DFT results

- gas-phase dissociative electron attachment e⁻ + SnH2(OMe)2 → SnH2(OMe) + OCH3⁻: r2SCAN-D4//ωB97X-D3(BJ) (remark: not checked against measurements) thermochemical threshold energy at 0 K 1.68 eV
- the fcc Ir(111) / 4 atomic planes of CsCl-type NiAl(110) / fcc Ir(111) junction, listed from the bottom up, matched at 13:7:13 surface cells, strained by up to 1.8%, close-packed rows parallel, the two leads twinned: DFT-PBEsol (remark: the same calculation in r2SCAN missed its lab check; an idealized interface) work of adhesion (between the NiAl and the upper Ir) 4.47 J/m²
- amorphous Si3N4 with 4.3 NH2 and 4.3 NH per nm², F atom (bonded to Si; F-Si 1.60 Å; one of 3 alike) of intact adsorbed SiF4, coverage 0.86 per nm²: PBEsol ΔSCF on r2SCAN+rVV10 geometries (remark: its lab check passed, but had no case like this; one small patch, and a learned potential made the glass; the surface is metastable, as it has a lower form; at best metastable, as a reacted form is lower) core-level F 1s binding energy (from the vacuum level of the adsorbate-free surface, calibrated to one measured line) 690.43 eV
- gas-phase reaction SiMe3(NHtBu) → SiMe3(NH2) + Me2C=CH2: ωB97M(2)//PBE0-D3(BJ) (remark: not checked against measurements) activation enthalpy at 298 K (one step) 296.5 kJ/mol
- HI_ads → H_ads + I_ads on NiAl(110), Al/Ni-terminated: optB88-vdW//rev-vdW-DF2 (remark: the same calculation in rev-vdW-DF2 missed its lab check; no saddle, as the path falls straight to the products) energy of the proposed path's top above the adsorbed reactant 0.01 eV, energy of the proposed path's top relative to the gas-phase reactant -0.39 eV
- aqueous conversion of [WO3(H2SiO4)]²⁻ (distorted trigonal bipyramidal, singlet, ligand bound by 2 O, protonated at O ×2) to [WO2(H3SiO4)(OH)3]²⁻ (octahedral, singlet, ligand bound by 1 O, protonated at O ×3), balanced by liquid water; ligand, in any protonation state: silicate: LC-ωPBE-D3(BJ)/SMD//B3LYP-D4 with no outer waters (remark: not checked against measurements) standard Gibbs energy change at 25 °C 8.8 kJ/mol
- formation of surface-bound Al(Me-amd) and CH3CH(CH2)CH3 species from adsorbed Al(CH3CH(CH2)CH3)(Me-amd) on the Al/Sc-terminated Al3Sc(111) facet, Me-amd: N,N'-dimethylacetamidinate: rev-vdW-DF2 Al-C distance in the transition state (breaking bond) 3.17 Å, magnitude of the transition state's imaginary frequency (rigid slab) 76 cm-1, net Bader charge on the adsorbate in the transition state -0.23 e, zero-point correction to the forward barrier -0.07 eV
- SiO2 layer on Si0.75Ge0.25(001) strained to match silicon in-plane, Si dangling bond (backed by two Si and one Ge, a centre of the Pb family) near the interface, 0.9 Å into the Si0.75Ge0.25 from interface 1, total charge 0, reaction: Si-H + HF → Si-F + H2: DFT-r2SCAN (remark: one path at one site in one model; the products have a lower arrangement; not checked against measurements) energy of the final state relative to the neutral passivated site alone and HF in the gas -0.80 eV
- hydroxylated (-111) surface of monoclinic HfO2 with 2.3 terminal and 2.3 bridging OH groups per nm², O atom (bonded to C, and to Hf of the surface) of intact adsorbed acetone, surface coverage 0.76 nm⁻²: r2SCAN+rVV10 (remark: a bond of the surface opens) bond length O-C 1.36 Å, bond length O-Hf (to the surface) 2.04 Å, height above the adsorbate-free surface's top heavy atom 0.1 Å
- O interstitial in amorphous In-Ga-Zn-O (In:Ga:Zn = 5:1:3), site whose q = 0 relaxed structure is a peroxide, cation distances 2.03 Å (Zn), 2.18 Å (In) and 2.65 Å (In) for one O, 2.10 and 2.16 Å (both In) for the other, n-type limit with EF at the CBM, ½O2 reservoir: DFT-r2SCAN (remark: a learned potential made the glass; not checked against measurements, and a related check on crystals missed; one site in one model) formation energy (charge 0) 0.98 eV, formation energy (charge -2) -0.04 eV
- the aqueous conversion of [Zn(C2H5O7P2)(H2O)4]⁻ (octahedral, singlet, ligand bound by 2 phosphoryl O, protonated at alcohol O and phosphoryl O) to [Zn(C2H5O7P2)(H2O)3]⁻ (trigonal bipyramidal, singlet, ligand bound by 2 phosphoryl O, protonated at alcohol O and phosphoryl O), balanced by liquid water; ligand, in any protonation state: 1-hydroxyethane-1,1-diphosphonate: r2SCAN-D4/SMD//B3LYP-D4 with no outer waters (remark: not checked against measurements) standard Gibbs energy change at 25 °C 9.9 kJ/mol
- dissociative electron ionisation of an isolated WF5 molecule into WF4⁺, atomic fluorine and 2 outgoing electrons: B2GP-PLYP-D3(BJ)//ωB97X-D3(BJ) (remark: not checked against measurements) thermochemical threshold energy at 0 K 13.60 eV
- cyclo[CH2CH2CH2CH2CHCH] adsorbed on Si/Ti-terminated C54-TiSi2(131) (axes a < b < c): rev-vdW-DF2 (remark: this method missed its lab check) adsorption energy (negative if bound) -1.17 eV, formation energy (against CH4(g) and H2(g)) 4.06 eV
- SiMeCl3 adsorbed on hydroxylated anatase TiO2(001), with 4.7 terminal OH per nm², 0.78 intact molecules per nm²: r2SCAN+rVV10 (remark: the real surface's reconstruction is left out) deformation energy of the surface 2.26 eV, deformation energy of the adsorbate 2.91 eV, interaction energy of the deformed adsorbate and surface -5.99 eV, nonlocal dispersion term of the adsorption energy -0.55 eV
- an isolated pair of neutral B and Nb atoms, lowest electronic state found, spin-unrestricted: scalar-relativistic r2SCAN expectation value of S² (0.9 Å apart) 1.00, expectation value of S² (1 Å apart) 2.06, expectation value of S² (1.1 Å apart) 2.03, expectation value of S² (1.2 Å apart) 2.03, expectation value of S² (1.3 Å apart) 2.03, expectation value of S² (1.4 Å apart) 2.02
- dried amorphous SiO2 surface exposing strained Si sites (free OH density 1.4 nm⁻²), BCl3 adsorbed, 1.45 nm² surface unit cell, gas-phase pressure of 10 Pa: transition-state theory on HSE06-D3(BJ)//r2SCAN+rVV10 (remark: not checked against measurements; one patch of a glass that a learned potential made; the slab has a lower form) log10 of the equilibrium fractional coverage by the intact molecule, ignoring reactions (250 °C) -7.2
- underdense amorphous InGaZnO4 of density 5.53 g/cm³, O atom (bonded to 1 In, 1 Ga and 1 Zn at 1.84 to 2.07 Å), defect-free quenched configuration #8: LAK on r2SCAN geometries (remark: such values missed their lab check; a learned potential made the glass) quadrupole coupling C_Q of ¹⁷O 4.81 MHz
- V_O in amorphous In-Ga-Zn-O (In:Ga:Zn = 1:3:6 at. ratio), 154-atom supercell, sample 6: r2SCAN + transition-state theory (remark: a learned potential made the glass; not checked against measurements; corrected for the glass's own relaxation) log10 of the defect's diffusivity in cm²/s (charge +2, at 100 °C) -21.6, log10 of the defect's diffusivity in cm²/s (charge +2, at 200 °C) -17.7, log10 of the defect's diffusivity in cm²/s (charge +2, at 300 °C) -15.1, log10 of the defect's diffusivity in cm²/s (charge +2, at 400 °C) -13.3
- first transition state in the wet etching of Y2O3 by F⁻(aq), modeled as Y-O bond breaking in the YCl2(H2O)-OY(OH)2(H2O) cluster, 3 further explicit waters, etchant at 1 mol/L, a path on which the metal first binds the new group; at this point: Y-F forms: B3LYP-D4/C-PCM Y-O distance (bond to the leaving group) 2.258 Å, magnitude of the imaginary frequency 106 cm-1, Y-F distance (forming bond) 2.857 Å, angle between the forming bond and the bond to the leaving group 76 degrees
- Ir3Ge7-type Mo3Sb7, after r2SCAN structural relaxation: r2SCAN + SOC + Boltzmann transport with a constant relaxation time (remark: the same calculation in r2SCAN missed its lab check on Hall coefficients for a constant mean free path) ordinary weak-field Hall coefficient at 295 K (negative if electron-like) 0.925 ×10⁻¹⁰ m³/C
- MgCl2(10-14), reaction Mg(C2H5)* + Cl* → Mg vacancy + MgCl(C2H5)(g) at a top Mg atom (originally bonded to 5 Cl), surface area of 1.56 nm² per cell: RPBE//r2SCAN+rVV10 (remark: not checked against measurements) desorption energy of the etch product 1.33 eV
- H atom transfer from adsorbed Si3H8 to the Si-terminated NbSi2(10-12) surface, leaving SiH3SiH2SiH2*: RPBE//rev-vdW-DF2 (remark: not checked against measurements) reaction energy (each species adsorbed separately) -0.79 eV
- gas-phase dissociation AlCl(NMe2) → AlCl + NMe2: B2GP-PLYP-D3(BJ)//ωB97X-D3(BJ) (remark: not checked against measurements) bond dissociation energy at 0 K 1.96 eV
- wurtzite Al0.75Sc0.25N with 4.17% Mg on the cation sublattice and 4.17% O on the anion sublattice, zero stress, one Al34Sc12Mg2N46O2 special quasirandom structure (SQS), single-domain: DFT-HSE06 (remark: not checked against measurements) piezoelectric constant e33 2.36 C/m², piezoelectric constant e31 -0.75 C/m², piezoelectric constant e15 -0.28 C/m², piezoelectric constant e31,f of a clamped film -2.05 C/m²